Computed values

[r²SCAN] monoclinic Cu2SiS3 in Cc: density = 3.99 g/cm³, energy above competing phases = 6 meV/atom, cohesive energy = 4.10 eV/atom; vs experiment: density = 3.63 g/cm³ (low-temperature)
[r²SCAN] Gd2O2Te in I4/mmm: elongation of the equilibrium shape = 1, flatness of the equilibrium shape = 1.39, mean surface energy of the equilibrium shape = 0.81 J/m², formation energy of a 5 nm particle = -3.055 eV per atom, sphericity of the equilibrium shape = 0.902
[a search for surface states (r²SCAN)] tetragonal ZnBeTe2 in P-4m2 (remark: may differ on a face or cut of like energy): theoretical reach of empty surface states into the gap = 0.13 eV, theoretical reach of filled surface states into the gap = 0.00 eV, theoretical part of the gap that surface states fill = 0.13 eV
[GGA-PBEsol] orthorhombic Ba2Ga2O5 in Pbca, compare: mixture: band gap in PBEsol = 3.06 eV